Calculated properties

compound & symmetry & case & measured & functional & E$_{f}$ [eV per atom] \\
\hline
tetragonal EuRh$_{2}$Ge$_{2}$ & No. 139 & - & - & r²SCAN & -0.9 \\
trigonal Na$_{2}$NiC$_{2}$ & No. 164 & - & - & r2SCAN+rVV10 & 0.1 \\
rhombohedral CoTl$_{8}$O & No. 166 & - & - & r²SCAN & -0.2 \\
tetragonal Fe$_{2}$Ir$_{2}$Al & No. 139 & - & - & PBE & -0.4 \\
orthorhombic Pd$_{9}$Se & No. 65 & - & - & PBE & -0.1 \\
scheelite-type NaTcO$_{4}$ & No. 88 & - & - & r²SCAN & -1.8 \\
orthorhombic TaCoNi & No. 74 & - & - & PBE & -0.2 \\
orthorhombic Rb$_{2}$AuIn & No. 63 & - & - & r²SCAN & -0.2 \\
tetragonal Fe$_{3}$Co$_{4}$Si & No. 129 & - & - & r²SCAN & -0.3 \\
CIPS (CuInP$_{2}$S$_{6}$) & - & - & - & r²SCAN & -0.4 \\
high quartz (SiO$_{2}$) & - & - & SiO2 (phase not stated): formation enthalpy = -910.9 kJ/mol (298 K) & r²SCAN & -3.0 \\
NbCrGe & P-62m & - & - & r²SCAN & -0.3 \\
tetragonal CaFe$_{4}$B$_{4}$ & No. 86 & - & - & PBE & -0.4 \\
monoclinic TaMnCo$_{2}$As$_{2}$ & No. 11 & - & - & PBE & -0.3 \\
kappa-phase Hf$_{9}$Re$_{4}$Co & - & - & - & r²SCAN & -0.3 \\
cubic Ba$_{2}$SrF$_{6}$ & No. 225 & - & - & r2SCAN+U & -3.8 \\
cubic Ti$_{6}$PbBi & No. 200 & - & - & r²SCAN & -0.2 \\
KC2N3 & P-62m & no spin & - & r²SCAN & -0.2 \\
orthorhombic Ca$_{4}$SeS$_{3}$ & No. 65 & - & - & r²SCAN & -2.4 \\
rhombohedral Li$_{3}$LaO$_{3}$ & No. 148 & - & - & HSEsol & -2.4 \\
trigonal Hf$_{3}$O$_{4}$S$_{2}$ & No. 164 & - & - & r2SCAN+rVV10 & -3.1 \\
VMo2C2 & Pnma & - & - & r²SCAN & -0.3 \\
triclinic La$_{6}$NiBr$_{10}$ & No. 2 & - & - & r2SCAN+rVV10 & -1.9 \\
tetragonal Mg$_{3}$SiS$_{4}$Br$_{2}$ & No. 141 & - & - & r²SCAN & -1.0 \\